Task: estimate the r2SCAN result for Sr2Pt6BAs (I4mm).
Answer: spectral extent of optical hyperbolicity 0.00 eV and avg. Im ε_inter for λ from 800 to 2500 nm 31